First-principles data

| Crystal | Space group | Theory | Axial thermal expansivity (1/a)(da/dT) at 300 K [×10⁻⁶ K⁻¹] | Coefficient of linear thermal expansion (CLTE) parallel to b at 300 K [×10⁻⁶ K⁻¹] | c-axis CTE at 300 K [×10⁻⁶ K⁻¹] | observed |
|---|---|---|---|---|---|---|
| BaAgSeF | P4/nmm, #129 | DFT (r2SCAN) | 26.0 | 26.0 | 12.3 | - |
| orthorhombic lead zirconium oxide | - | DFT (r2SCAN) | 2.1 | 0.4 | 16.6 | - |
| MnScO3 | P6_3cm, #185 | r²SCAN+U | 7.9 | 7.9 | 6.1 | - |
| Hf3Ni2Si3 | Cmcm, #63 | DFT (r2SCAN) | 11.5 | 0.2 | 12.3 | - |
| ZnMnGeO4 | Pnma, #62 | r²SCAN+U | 16.8 | 7.5 | 6.6 | - |
| clinoenstatite (magnesium metasilicate) | - | DFT (r2SCAN) | 4.6 | 11.1 | 8.2 | linear thermal expansion coefficient 8.9 10⁻⁶/K (clinoenstatite, 293 to 873 K), linear thermal expansion coefficient 13.5 10⁻⁶/K (clinoenstatite, mean up to 1000 C, approximate) |
| PZT 50/50 | P4mm, #99 | DFT (r2SCAN) | 14.7 | 14.7 | -19.7 | - |
| ordered In0.125Al0.875N | Cm, #8 | DFT (r2SCAN) | 2.6 | 3.4 | 3.2 | - |
| chalcopyrite In0.5Ga0.5As | - | r²SCAN+rVV10 | 6.1 | 6.1 | 5.3 | - |
| Fe3GaGe2 | P6/mmm, #191 | DFT (r2SCAN) | 11.9 | 11.9 | 10.3 | - |
| MgTa2O6 | P42/mnm | DFT (r2SCAN) | 5.8 | 5.8 | 9.0 | - |
| tetragonal barium peroxide | - | DFT (r2SCAN) | 32.0 | 32.0 | 7.5 | - |
| Ti3Sn | Cmcm, #63 | DFT (r2SCAN) | 17.7 | 1.1 | 11.2 | - |
| Ba2MoO5 | Pna2_1, #33 | DFT (r2SCAN) | 25.0 | 5.0 | 16.5 | - |
| SrV3O7 | Pnma | r²SCAN+U | 22.0 | 1.9 | 1.9 | - |